DFT results

We ran r2SCAN+rVV10 on monoclinic (P21/c) HfO2 with Al on 12.5% of the cation sites and compensating vacancies on 3.12% of the O sites, with the dopants filling adjacent cation planes in turn, normal to the polar phase's a axis (no applied stress or strain, modeled with a Hf28Al4O62 cell) (remark: not checked against measurements) and found that its mean high-frequency relative permittivity is 4.39.

We ran DFT (LDA) on polar orthorhombic (Pca21) ZrO2 with Si on 6.25% of the cation sites, with the dopants filling adjacent cation planes in turn, normal to the polar phase's b axis (stress-free, Zr30Si2O64 cell) (remark: not checked against measurements) and found that its mean high-frequency relative permittivity is 5.39.